Calculations on VTaNb3N5 in Cm (-1% (001) biaxial strain) with PET-OMAD-S (machine-learned potential) yield a strain energy of 4.262 meV atom⁻¹ and a direction-averaged in-plane stress σ_ip (positive for tension) of -6.640 GPa. Calculations on CHN5O3 in Cc (uniaxial [001] strain of -1.6%) with rVV10 yield a strain energy of 0.138 meV atom⁻¹ and a uniaxial stress σ (positive in tension) of -0.239 GPa. With r²SCAN, we obtain for In6AlSb7 in R3m (+1.5% uniaxial strain along [1-100]) a strain energy of 1.509 meV atom⁻¹ and a uniaxial stress σ (positive in tension) of 0.945 GPa. With SevenNet-0+D3(BJ) (machine-learned potential), we obtain for Mn2Mg2S3Se in Cm (uniaxial [001] strain of +1%) a strain energy of 0.408 meV atom⁻¹ and a uniaxial stress σ (positive in tension) of 0.581 GPa. With r²SCAN, we obtain for Zn2MgO3 in P3m1 (uniaxial [11-20] strain of +1.2%) a strain energy of 0.662 meV atom⁻¹ and a uniaxial stress σ (positive in tension) of 1.480 GPa. Calculations on delta-Ni2Al3 in P-3m1 (strained +4.5% in shear between [1-100] and [11-20]) with EAM (force field) yield a strain energy of 3.888 meV atom⁻¹ and a shear component of the stress tensor of 2.049 GPa. Calculations on WRuO5 in Amm2 (+1.5% (100) biaxial strain) with r²SCAN (remark: doubtful) yield a strain energy of 8.370 meV atom⁻¹. With MACE-MPA-0 (machine-learned potential), we obtain for Zn3CoMg2 in R-3m (strained +2.4% in shear between [11-20] and [1-100]) a strain energy of 1.124 meV atom⁻¹ and a shear component of the stress tensor of 0.971 GPa. With Stillinger-Weber (force field), we obtain for Zn7S5SeTe in R3m (uniaxial ε_[0001] = +1.5%, ε_⊥ = 0) a strain energy of 1.873 meV atom⁻¹ and a uniaxial stress σ (positive in tension) of 1.767 GPa. With PET-MAD-S 1.6+D3(BJ) (machine-learned potential), we obtain for InGeTe3 in R-3 (-4.5% (0001) biaxial strain) a strain energy of 36.57 meV atom⁻¹ and a direction-averaged in-plane stress σ_ip (positive for tension) of -4.465 GPa. Calculations on Al8PAs5Sb2 in R3m (+1% (11-20) biaxial strain) with PET-OMat-S (machine-learned potential) yield a strain energy of 2.002 meV atom⁻¹ and a direction-averaged in-plane stress σ_ip (positive for tension) of 1.301 GPa. With PET-OMat-S+D3(BJ) (machine-learned potential), we obtain for C8H9NSe in P-1 (-0.75% (001) biaxial strain) a strain energy of 0.074 meV atom⁻¹ and a direction-averaged in-plane stress σ_ip (positive for tension) of -0.161 GPa. Calculations on Al2W3Mo2Ta in C2 (-1% (001) biaxial strain) with EAM (force field) yield a strain energy of 5.021 meV atom⁻¹ and a direction-averaged in-plane stress σ_ip (positive for tension) of -4.829 GPa. Calculations on Sr3Ca5Ni2S12 in R32 (-0.8% biaxial strain in the (11-20) plane) with PET-OMAD-S (machine-learned potential) yield a strain energy of 0.778 meV atom⁻¹ and a direction-averaged in-plane stress σ_ip (positive for tension) of -0.758 GPa. Calculations on GaB4As3PSb in P1 (+1% (100) biaxial strain) with SevenNet-l3i5+D3(BJ) (machine-learned potential) yield a strain energy of 2.058 meV atom⁻¹ and a direction-averaged in-plane stress σ_ip (positive for tension) of 2.153 GPa. With r²SCAN, we obtain for AlGa6As6Sb in R3m (-3% (11-20) biaxial strain) a strain energy of 21.54 meV atom⁻¹ and a direction-averaged in-plane stress σ_ip (positive for tension) of -4.915 GPa. With SG4, we obtain for Zn3Hg3Se4Te2 in Cm (+0.8% (100) biaxial strain) a strain energy of 0.673 meV atom⁻¹ and a direction-averaged in-plane stress σ_ip (positive for tension) of 0.508 GPa. With r²SCAN, we obtain for HgAsSb in P3m1 ((0001) in-plane biaxial strain of +2%, no out-of-plane cell relaxation) a strain energy of 5.313 meV atom⁻¹ and a direction-averaged in-plane stress σ_ip (positive for tension) of 1.174 GPa. With SevenNet-0 (machine-learned potential), we obtain for SrScAg2Ga2 in P-3m1 (+2.25% uniaxial strain along [0001]) a strain energy of 1.520 meV atom⁻¹ and a uniaxial stress σ (positive in tension) of 0.926 GPa. Calculations on Hg4SSe2Te in R3m (+1.5% (10-10) biaxial strain) with N12 yield a strain energy of 2.358 meV atom⁻¹ and a direction-averaged in-plane stress σ_ip (positive for tension) of 0.927 GPa. Calculations on Al4GaN2P3 in R3m (+0.8% (10-10) biaxial strain) with BEEF-vdW yield a strain energy of 1.238 meV atom⁻¹ and a direction-averaged in-plane stress σ_ip (positive for tension) of 1.538 GPa. With r²SCAN, we obtain for PdSrBr6 in R-3 (uniaxial [1-100] strain of +2%) a strain energy of 0.579 meV atom⁻¹ and a uniaxial stress σ (positive in tension) of 0.314 GPa. Calculations on SiN2 in Pa-3 (+1.2% biaxial strain in the (001) plane) with PBEsol yield a strain energy of 5.154 meV atom⁻¹ and a direction-averaged in-plane stress σ_ip (positive for tension) of 9.385 GPa. Calculations on Mn5B2 in C2/c (+2% uniaxial strain along [010]) with CHGNet 0.3.0 (machine-learned potential) yield a strain energy of 1.582 meV atom⁻¹ and a uniaxial stress σ (positive in tension) of 2.606 GPa. With LDA, we obtain for Hg3MgS4 in R3m ((11-20) in-plane biaxial strain of +4.5%, no out-of-plane cell relaxation) a strain energy of 40.55 meV atom⁻¹ and a direction-averaged in-plane stress σ_ip (positive for tension) of 5.469 GPa. With EAM (force field), we obtain for Al2Ni3PdTi2 in P3m1 (uniaxial [1-100] strain of +1%) a strain energy of 0.137 meV atom⁻¹ and a uniaxial stress σ (positive in tension) of 0.231 GPa. Calculations on In3Ru in P4_2/mnm (uniaxial [100] strain of +0.5%) with PBEsol yield a strain energy of 0.204 meV atom⁻¹ and a uniaxial stress σ (positive in tension) of 0.613 GPa. With EAM (force field), we obtain for Ni2Pt3Fe2 in Cm (-1% (010) biaxial strain) a strain energy of 1.843 meV atom⁻¹ and a direction-averaged in-plane stress σ_ip (positive for tension) of -2.393 GPa. With PET-OMat-S (machine-learned potential), we obtain for GaRu2Mn in R-3m (-1.5% (10-10) biaxial strain) a strain energy of 8.124 meV atom⁻¹ and a direction-averaged in-plane stress σ_ip (positive for tension) of -6.592 GPa. Calculations on AlGaIn5N7 in R3m (uniaxial ε_[0001] = -1.5%, ε_⊥ = 0) with GFN1-xTB (tight binding) yield a strain energy of 1.682 meV atom⁻¹ and a uniaxial stress σ (positive in tension) of -2.775 GPa. With EAM (force field), we obtain for Al5Cu2 in R-3m (+1.6% (0001) biaxial strain) a strain energy of 3.682 meV atom⁻¹ and a direction-averaged in-plane stress σ_ip (positive for tension) of 2.341 GPa. Calculations on SnHgAgCuTe4 in I-4 ((001) in-plane biaxial strain of +2.25%, no out-of-plane cell relaxation) with PBEsol yield a strain energy of 9.099 meV atom⁻¹ and a direction-averaged in-plane stress σ_ip (positive for tension) of 2.223 GPa.